Calculated properties

[HSE06 ΔSCF on r²SCAN+rVV10 geometries] α-cristobalite SiO2(101) with 4.9 single silanols per nm², surface O atom (bonded to H and Si, and to Al of the adsorbate; 0.1 Å below the adsorbate-free surface's top heavy atom) beside the adsorbed product of the step O-AlMe2* + N2O → O-AlMe(OMe)* + N2 (earlier: AlMe3 monomer binds at O-H and loses Me as CH4), coverage 0.61 per nm² (remark: its lab check passed, but had no case like this; the product may have lower forms): O 1s binding energy (referenced to the vacuum level of the adsorbate-free surface, calibrated to one measured line) = 540.07 eV, ΔEB(O 1s) relative to the substrate line = 2.12 eV
[BEEF-vdW on rev-vdW-DF2 geometries] clean Ni(111), ordered monolayer of the sulfonic acid C6H6O3S (R-SO3H → RSO3* + ½ H2, R = phenyl), 3.85 molecules per nm², 2 per cell (remark: not checked against measurements; uncertain by about 0.2 μB): coating-induced spin moment change of the ferromagnetic slab = 0.2 μB per molecule